Calculated properties

Q: What does DFT (PBEsol) give for K₂Br₃ in R-3c, no. 167 (external pressure of 2 GPa)?
A: The volume is 30.3 Å³ per atom.

Q: What does r2SCAN+D3(BJ) give for AuCuSn₂ in P3m1, no. 156 (+2% [0001] uniaxial strain)?
A: The density of states within about 0.4 eV of the Fermi level is 0.322 states/eV per atom.

Task: estimate the DFT (PBE) result for Li₄NH in I4₁/a, no. 88.
Answer: lowest optical phonon at the zone centre (negative if imaginary) 181.2 cm⁻¹, mean electronic relative permittivity 5.235, long-wavelength refractive index (mean over directions) 2.288 and birefringence (extraordinary less ordinary index) -0.146

Q: What does DFT-LDA give for Rb4PtPdC4 in P-3m1 (+3% biaxial strain in the (0001) plane)?
A: The calculated band gap is 1.15 eV.